We ran ωB97X-D3(BJ) on the product complex of the gas-phase ligand exchange VOCl3 + Al(N(CH3)2)3 → VO(N(CH3)2)Cl2 + Al(N(CH3)2)2Cl (spin-zero state) and found that its d(V–Cl) for the bond broken by the reaction is 4.63 Å, its Mayer bond order of the reaction's scissile V–Cl bond is 0.00, its d(Al–N) for the bond broken by the reaction is 1.93 Å, its Mayer bond order of the reaction's scissile Al–N bond is 0.62, its distance between the V and N atoms that become bonded in the reaction is 2.07 Å and its vanadium-nitrogen bond order from Mayer analysis for the bond that the reaction forms is 0.67.